gas-phase reaction GeMe3(nBu) → GeHMe3 + C4H8, C4H8: 1-butene | CCSD(T)//PBE0-D3(BJ) (remark: not checked against measurements) | enthalpy of reaction at 298 K: 107.9 kJ/mol
scandium impurity at the CSL Σ5 (210)[001] symmetric tilt boundary in fcc rhodium, area per solute atom of 0.81 nm² | r2SCAN meta-GGA (remark: not checked against measurements; the host has moments that may be an artifact) | surface binding energy of the solute relative to a substitutional site in bulk Rh, negative for binding, at the most stable site on either fracture surface: -0.86 eV
gas-phase dissociative electron attachment e⁻ + WCp(CO)2(NO) → WCp(CO)(NO)⁻ + CO | PBE0-D3(BJ)//ωB97X-D3(BJ) (remark: not checked against measurements) | thermochemical threshold at 0 K: 1.21 eV
gas-phase dissociative electron attachment e⁻ + AlH2(iPr) → AlH2 + iPr⁻ | r²SCAN-D4//ωB97X-D3(BJ) (remark: not checked against measurements) | thermochemical threshold at 0 K: 3.10 eV
amorphous In2O3, O atom (bonded to 4 In; 3.85 Å from the defect) at an O vacancy holding one H (charge +1; as H on metal; the missing O was bonded to 4 In; nearest metals In at 2.0 Å, In at 2.1 Å, In at 2.4 Å, In at 2.4 Å and In at 3.7 Å) | HSE06 on r²SCAN geometries (remark: such values missed their lab check; a learned potential made the glass; the sign means little, as η is near 1) | ¹⁷O C_Q: -1.59 MHz
InGaZnO4 in the amorphous state, In atom (with a share of the trapped electrons; neighbours O at 2.08, 2.21, 2.29 and 2.58 Å; nearest metal Ga at 2.59 Å; 3.55 Å from the defect) at interstitial H (charge -1; as a hydroxyl; nearest metals Zn at 2.4 Å, Zn at 2.5 Å, Ga at 2.5 Å, Ga at 2.5 Å and In at 2.8 Å) | HSE06 ΔSCF on r²SCAN geometries (remark: not checked against measurements; a learned potential made the glass; metals trap two of the electrons, and in HSE06 such forms are almost never as stable as charge +1; without the cell's charged background, about 0.2 eV higher per unit of positive charge) | In 3d core-level shift (CLS) from the mean In binding energy in the pristine film: -0.14 eV
amorphous Si3N4 with 4.3 NH2 and 4.3 NH per nm², reaction N-H* + TiI4 → N-TiI3* + HI, 1.16 nm² cell, gas at 10 Pa | transition-state theory on r²SCAN+rVV10 (remark: not checked against measurements; its edge-sharing tetrahedra may be unusually reactive; one patch of a glass that a learned potential made; other bonds change too; the adsorbed by-product has given its proton to another atom; the slab has a lower form) | activation energy from the local Arrhenius slope for gaseous product desorption at 250 °C: 0.85 eV | lg(A/s⁻¹), desorption of the gaseous product, T = 250 °C: 15.8 | log10(k_des/s⁻¹) of the gaseous product at 250 °C: 7.6
amorphous HfO2 surface bearing 6.7 OH groups per nm², reaction O-H* + Hf(NMe2)4 → O-Hf(NMe2)3* + HNMe2 (Hf(NMe2)4 = tetrakis(dimethylamido)hafnium) at a full inhibitor layer of acetylacetone (enol) (bound by Hacac + OH* → C5H7O2* + H2O; 3.3 per nm²), less one molecule per cell,, 10 Pa gas pressure, 1.19 nm² cell | transition-state theory on HSE06-D3(BJ)//r²SCAN+rVV10 (remark: not checked against measurements; a surface atom is drawn up, over an unknown barrier; an unconfirmed saddle; one patch of a glass that a learned potential made; with estimated vibrations) | log10 of the net rate per site in s⁻¹ at 150 °C, ignoring competing reactions: -14.9 | log10 of the net rate per site in s⁻¹ at 250 °C, ignoring competing reactions: -13.3 | log10 of the net rate per site in s⁻¹ at 350 °C, ignoring competing reactions: -12.1
zinc blende ZnSe, Sn substitutional on Se | HSE06 hybrid DFT (remark: the host's gap may be too narrow) | (0/1-) charge transition level above the VBM: 1.76 eV | (0/1-) charge transition level below the CBM: 0.66 eV
neutral Xe atom interacting with a neutral Bi atom in vacuum, lowest-energy state found, with respect to the isolated atoms | scalar-relativistic r²SCAN (remark: not checked against measurements) | pair interaction energy at an interatomic distance of 0.4 Å: 9435.8 eV | pair interaction energy at an interatomic distance of 0.45 Å: 6654.5 eV | pair interaction energy at an interatomic distance of 0.5 Å: 4854.9 eV | pair interaction energy at an interatomic distance of 0.6 Å: 2725.0 eV | pair interaction energy at an interatomic distance of 0.7 Å: 1598.9 eV | pair interaction energy at an interatomic distance of 0.8 Å: 990.0 eV
α-quartz SiO2 (P3221), C on O's site next to interstitial Cu, charge +1, spin 1, about C1 symmetry, nucleus: O with 2 Si at 1.64 to 1.68 Å and 1 Cu at 2.05 Å, 2.6 Å from the atom with the most spin | r²SCAN on HSE06 geometries (remark: the ground state is unsure; the sign means little, as η is near 1) | ¹⁷O NQCC: 4.27 MHz
gaseous FeCp(CO), name: carbonyl(cyclopentadienyl)iron | B2GP-PLYP-D3(BJ)//ωB97X-D3(BJ) (remark: this method's mean absolute error is over its lab check's limit; spin-contaminated; a ground state's spin is unsure) | AIE: 6.85 eV